First-principles data

Formula, Case, Functional, Remark, Kinetic energy of the AlF along the normal (at 56.03 fs) [eV], Kinetic energy of the AlF along the normal (at 69.13 fs) [eV], Kinetic energy of the AlF along the normal (at 82.38 fs) [eV], Kinetic energy of the AlF along the normal (at 97.37 fs) [eV], Kinetic energy of the AlF along the normal (at 114.3 fs) [eV]
"rearranged form of amorphous Al2O3 with F, then modified (O replaced by 2 F: 0.9 per nm²)", "recoil ejection of AlF from the surface, single trajectory, E_recoil = 27.5 eV, AlF with its bridging ligands kicked collectively along the outward normal, 3 Al–O + 1 Al–F + 1 F–Al bonds to the surface, Al depth 3.95 Å below the top atom, cell area 1.11 nm², 0 K", r²SCAN molecular dynamics, a learned potential made the glass, 3.86, 3.23, 2.75, 2.42, 2.21